First-principles data

1. lone Rh adatom on stepped Ag(111) at the B step (triangular microfacet): transition-state theory on PBEsol with r²SCAN+rVV10's prefactor (remark: the same calculation in r2SCAN+rVV10 missed its lab check on barriers; the adatom is metastable, as it's lower once it enters or rearranges the surface) rate constant k(25 °C) per path for hops along the step's lower edge 14000 s⁻¹, rate constant k(100 °C) per path for hops along the step's lower edge 610000 s⁻¹, rate constant k(250 °C) per path for hops along the step's lower edge 4.6e+07 s⁻¹, rate constant k(400 °C) per path for hops along the step's lower edge 5.1e+08 s⁻¹
2. a single Mn adatom at a B step (with a triangular microfacet) of Pt(111): transition-state theory on r²SCAN+rVV10 with PBEsol's prefactor (remark: this method missed its lab check on barriers; the slab's magnetism may be an artefact) rate constant k(25 °C) per path for hops along the step's lower edge 1.3e+07 s⁻¹, rate constant k(100 °C) per path for hops along the step's lower edge 1.5e+08 s⁻¹, rate constant k(250 °C) per path for hops along the step's lower edge 2.3e+09 s⁻¹, rate constant k(400 °C) per path for hops along the step's lower edge 1.1e+10 s⁻¹